Simulation summary

r2SCAN+rVV10 gives a surface Zr atom (bonded to 6 O, and to O of the adsorbate; 1.3 Å below the adsorbate-free surface's top heavy atom) beside intact adsorbed MeOH on bare monoclinic ZrO2(-111) (coverage 0.75 per nm²) a shortest Zr–O bond length of 2.10 Å, a largest bond length d(Zr–O) of 2.22 Å and a zirconium–oxygen bond distance to the adsorbate of 2.26 Å.